First-principles data

silicon carbide (P6$_{3}$mc), N_i at the C core of the vacancy-type Frank partial, 4H polytype, b = 1/4[0001], ξ along ⟨11-20⟩, faulted (0001) plane, lowest-energy core among those searched, 12.3 Å line length per defect | r²SCAN (remark: this method missed its lab check in Si; the clean core has a lower form, which was corrected for; the core shifts or is rebuilt, so it depends on the defects' spacing) | segregation energy to the dislocation with E$_{F}$ at VBM + 0.57 eV, sign chosen so that positive means attraction 4.87 eV | segregation energy to the dislocation with E$_{F}$ at VBM + 1.74 eV, sign chosen so that positive means attraction 4.00 eV
Si (Fd-3m), As on Si's site at the 90° Shockley partial, Burgers vector 1/6⟨112⟩, line along ⟨110⟩, glide plane (111), core structure: glide set, with the single-period reconstruction, one defect per 15.4 Å of line | r²SCAN (remark: this method missed its lab check) | dislocation binding energy of the defect with charge +1, positive if attractive 0.15 eV